Simulation summary

Calculations on AgClIn2S3 (space group R-3m) with r2SCAN+rVV10 yield an enthalpy of formation of -0.80 eV/atom.